Calculated properties

Ge–Ge bond cleavage in GeH(GeH3)(OH)-GeH3 (Ge cluster model) by H2O, assisted by NH3, in aqueous solution, 3 additional explicit H₂O, etchant at 1 mol L⁻¹, associative reaction path | ωB97M-V/C-PCM//B3LYP-D4 (remark: this method missed its lab check; ωB97M-V's barriers for Ge and SiGe are far above those from measured etch rates) | Gibbs energy barrier at 25 °C (largest rise from the reactants or any minimum reached first) 115.7 kJ/mol | log10 of the Eyring rate per bond in s⁻¹ (25 °C, 1 mol/L of etchant) -7.5
neutral aqueous hydrolysis of Si(GeH3)(OH)2–GeH3 (a cluster mimicking SiGe) at the Si–Ge bond, neat H₂O, 2 added explicit H₂O, direct route other than the lowest-lying one located, no intermediate adduct | r2SCAN-D4/SMD//B3LYP-D4 (remark: this method missed its lab check; ωB97M-V's barriers for Ge and SiGe are far above those from measured etch rates) | Gibbs energy barrier at 25 °C (largest rise from the reactants or any minimum reached first) 79.0 kJ/mol
breaking of the Al-P bond in a cluster model of AlP, AlCl2(H2O)-PH2, on reaction with H3PO4 in the aqueous phase, alternative path (not the lowest found) with the incoming ligand adding to the metal first, 3 extra explicit waters, 1 M etchant | ωB97M-V/SMD//B3LYP-D4 (remark: this method missed its lab check; rough, as a constrained structure stands in for a saddle; the metal has fewer neighbors than in many solids, so may react far more easily than its film; the metal may hold too few waters; ωB97M-V's barriers on metals are below measured ones) | Gibbs energy barrier at 25 °C (largest rise from the reactants or any minimum reached first) 51.6 kJ/mol
wet-etch step in which aqueous F⁻ breaks the Ge-O bond of Ge(OH)F2-OSiH3 (cluster model for SiGe oxide), with 3 extra explicit water molecules and 1 M etchant, via an associative route other than the lowest route identified | LC-ωPBE-D3(BJ)/SMD//B3LYP-D4 (remark: this method missed its lab check) | Gibbs energy barrier at 25 °C (largest rise from the reactants or any minimum reached first) 34.9 kJ/mol
Si–N bond-breaking reaction between H2F3⁻ and a cluster mimicking silicon nitride (Si(NHSiH3)2(NH2)-NH2) under aqueous conditions, second alternative to the lowest reaction path found, via an associative mechanism, 3 extra explicit waters, c(etchant) = 1 mol/L | ωB97M-V/SMD//B3LYP-D4 (remark: this method missed its lab check; ωB97M-V's Si-N barriers are far below those from measured etch rates) | Gibbs energy barrier at 25 °C (largest rise from the reactants or any minimum reached first) 33.4 kJ/mol
SiO2 cluster model, Si4O6 cage with H at the other corners: Si-O cleavage at the Si(OH)-O corner by aqueous H3PO4, 3 additional explicit H₂O, etchant at 1 mol L⁻¹, associative reaction path | r2SCAN-D4/SMD//B3LYP-D4 (remark: this method missed its lab check) | Gibbs energy barrier at 25 °C (largest rise from the reactants or any minimum reached first) 43.2 kJ/mol | log10 of the Eyring rate per bond in s⁻¹ (25 °C, 1 mol/L of etchant) 5.2
aqueous oxidation of the Si-H bond of Si-H on the dimer of a nine-atom cage cut from Si(100) and capped with H (a cluster model of silicon) by ClO⁻, 3 additional H2O treated explicitly, etchant at 1 mol dm⁻³, oxidation in one elementary step as an alternative to the lowest route found | r2SCAN-D4/SMD//B3LYP-D4 (remark: this method missed its lab check; only the oxidant's O transfer was searched, and its Cl transfer may be much faster) | Gibbs energy barrier at 25 °C (largest rise from the reactants or any minimum reached first) 41.1 kJ/mol
Si–O bond cleavage in SiF3-OTi(OH)3 (titanium silicate cluster model) by OH⁻ in aqueous solution, 3 additional explicit H₂O, etchant at 1 mol L⁻¹, associative reaction path | ωB97M-V/SMD//B3LYP-D4 (remark: this method missed its lab check; the metal has fewer neighbors than in many solids, so may react far more easily than its film; the metal may hold too few waters; forms with a further bridge, which can be much lower, were left out) | Gibbs energy barrier at 25 °C (largest rise from the reactants or any minimum reached first) 51.2 kJ/mol | log10 of the Eyring rate per bond in s⁻¹ (25 °C, 1 mol/L of etchant) 3.8
aqueous cleavage of the Si-Cl bond of Si(OSiH3)3-Cl (a cluster model of SiO2 with leftover Cl) by F⁻, 3 additional explicit H₂O, etchant at 1 mol L⁻¹, associative reaction path | r2SCAN-D4/SMD//B3LYP-D4 (remark: this method missed its lab check) | Gibbs energy barrier at 25 °C (largest rise from the reactants or any minimum reached first) 35.7 kJ/mol | log10 of the Eyring rate per bond in s⁻¹ (25 °C, 1 mol/L of etchant) 6.5
the aqueous cleavage of the Si-Si bond of Si(SiH3)2F-SiH3 (a cluster model of silicon) by water (helped by H3PO4), 3 further explicit waters, etchant at 1 mol/L, an alternative to the lowest path found, associative path | r2SCAN-D4/SMD//B3LYP-D4 (remark: this method missed its lab check) | Gibbs energy barrier at 25 °C (largest rise from the reactants or any minimum reached first) 116.2 kJ/mol
hydrolytic cleavage of the molybdenum–oxygen bond of the MoO3 model compound MoO2(OH)-OMoO2OH by H3O⁺ in aqueous acid, extra explicit H2O: 4, etchant: 1 mol/L, reaction type: hydrolysis | ωB97M-V/C-PCM//B3LYP-D4 (remark: this method missed its lab check; the metal has fewer neighbors than in many solids, so may react far more easily than its film; the metal may hold too few waters; ωB97M-V's barriers on metals are below measured ones; forms with a further bridge, which can be much lower, were left out) | Gibbs energy barrier at 25 °C (largest rise from the reactants or any minimum reached first) 31.3 kJ/mol | log10 of the Eyring rate per bond in s⁻¹ (25 °C, 1 mol/L of etchant) 7.3
the aqueous oxidation of the Si-Si bond of SiF3-SiH2BH3⁻ (a cluster model of boron-doped silicon) by H2O2, 3 further explicit waters, etchant at 1 mol/L, multistep oxidation | ωB97M-V/SMD//B3LYP-D4 (remark: this method missed its lab check) | Gibbs energy barrier at 25 °C (largest rise from the reactants or any minimum reached first) 91.2 kJ/mol | log10 of the Eyring rate per bond in s⁻¹ (25 °C, 1 mol/L of etchant) -3.2 | log10 of the second-order Eyring rate constant per bond in L mol⁻¹ s⁻¹ (25 °C, dilute limit) -3.2
neutral aqueous hydrolysis of MoO2(OH)–OMoO2OH (a cluster mimicking MoO3) at the Mo–O bond, +3 explicit H2O, pure H2O, hydrolysis | PBE0-D3(BJ)/SMD//B3LYP-D4 (remark: this method missed its lab check; the metal has fewer neighbors than in many solids, so may react far more easily than its film; the metal may hold too few waters; ωB97M-V's barriers on metals are below measured ones; forms with a further bridge, which can be much lower, were left out) | Gibbs energy barrier at 25 °C (largest rise from the reactants or any minimum reached first) 26.7 kJ/mol | log10 of the Eyring rate per bond in s⁻¹ (25 °C, in pure water) 8.1
GeH2(OH)-GeH3 germanium cluster model with its Ge-Ge bond oxidized by H2O2 and HCl in aqueous solution, +3 explicit H2O, [preassociated etchant] = 1 M, stepwise oxidation | PBE0-D3(BJ)/SMD//B3LYP-D4 (remark: this method missed its lab check; ωB97M-V's barriers for Ge and SiGe are far above those from measured etch rates) | Gibbs energy barrier at 25 °C (largest rise from the reactants or any minimum reached first, even off the path) 100.7 kJ/mol | log10 of the Eyring rate per bond in s⁻¹ (25 °C, 1 mol/L of preassociated etchant) -4.9
cleavage of Si-O in Si(OH)3-OB(OH)2 (cluster model for borosilicate glass) by HF alongside H3PO4, in water, 1 M pre-complexed etchant, +3 explicit H2O, associative route | ωB97M-V/C-PCM//B3LYP-D4 (remark: this method missed its lab check) | Gibbs energy barrier at 25 °C (largest rise from the reactants or any minimum reached first) 66.9 kJ/mol | log10 of the Eyring rate per bond in s⁻¹ (25 °C, 1 mol/L of preassociated etchant) 1.1
the aqueous cleavage of the Si-Ge bond of Si(GeH3)(OH)2-GeH3 (a cluster model of SiGe) by HF, 1 further explicit water, etchant at 1 mol/L, associative path | ωB97M-V/C-PCM//B3LYP-D4 (remark: this method missed its lab check; ωB97M-V's barriers for Ge and SiGe are far above those from measured etch rates) | Gibbs energy barrier at 25 °C (largest rise from the reactants or any minimum reached first) 85.1 kJ/mol | log10 of the Eyring rate per bond in s⁻¹ (25 °C, 1 mol/L of etchant) -2.1